Calculations on V on Sc's site in Sc2Mo3O12 [Pbcn] with DD-RSH-CAM (remark: further charges may be stable) yield a (-1/-2) charge transition level above the VBM of 6.91 eV and a (-1/-2) charge transition level below the CBM of 0.48 eV.